Calculated properties

compound  symmetry  system  functional  remark  formation energy per atom [eV/atom]  lab value
As2B3InN2  P3m1, No. 156  -  DFT-LDA  -  0.01  -
Cu3FeMg7Rh3  P6_3/mmc, No. 194  -  GGA-PBE  -  -0.04  -
AlAu3Th2  P-6m2, No. 187  -  r²SCAN  -  -0.69  -
ordered Cd0.25Hg0.75S  P3m1, No. 156  -  WC  -  -0.31  -
C5Si4Zr  R3m, No. 160  -  PW91  doubtful: it includes the strain energy of another functional's geometry  -0.13  -
AuBr4Li3  I4/mmm, No. 139  -  PW91  doubtful: it includes the strain energy of another functional's geometry  -1.21  -
Er2Cr3Sn5  C2/c  -  GGA-PBE  -  -0.07  -
InAlSe3  P63/mmc  -  PET-OMat-S (machine-learned potential)  -  -0.55  -
Bi2OSr4  I4/mmm, No. 139  -  GGA-PBE  -  -1.48  -
Cs2BiSbO4  C2  C2 order with 33% unlike pairs  MACE-MPA-0+D3(BJ) (machine-learned potential)  -  -1.63  -
Co2CuRu  C2/m, No. 12  -  SevenNet-0 (machine-learned potential)  not the ground state  0.18  -
Ca4Cr3O10  I4/mmm  -  PBE+U  -  -2.64  -
ordered Zr1.5Ti0.5N  Imma, No. 74  ordered, space group Imm2  PET-MAD-S 1.6 (machine-learned potential)  -  -1.40  -
Co2Pt2GeSi3  Pm  -  GGA-PBEsol  -  -0.65  -
BaCd4Si4Sr  Cm, No. 8  -  PET-OMat-S (machine-learned potential)  -  -0.15  -
C2HfSi  P6_3mc, No. 186  -  GGA-PBEsol  -  -0.06  -
Bi2Ni6Sc  P3m1, No. 156  -  GGA-PBE  -  -0.09  -
MoO9Re2  P-3m1, No. 164  -  SCAN  doubtful: it includes the strain energy of another functional's geometry  -1.79  -
yttrium monoaluminate (YAlO3)  R-3c, No. 167  -  r²SCAN  doubtful: it includes the strain energy of another functional's geometry  -3.68  YAlO3 (perovskite, Pnma): formation enthalpy = -1813.4 kJ/mol (298 K)
AuBiIn  F-43m, No. 216  -  PET-OMAD-S (machine-learned potential)  -  -0.10  -
Cu2HfS4Zn  I-4, No. 82  -  GGA-PBEsol  -  -0.80  -
Ba2SrTi3O9  P-3m1  -  r2SCAN+rVV10  doubtful: it includes the strain energy of another functional's geometry  -3.50  -
O5SiW  Pm, No. 6  -  GGA-PBE  -  -2.17  -
BLi6Si2  P-62m, No. 189  -  revPBE  doubtful: it includes the strain energy of another functional's geometry  0.08  -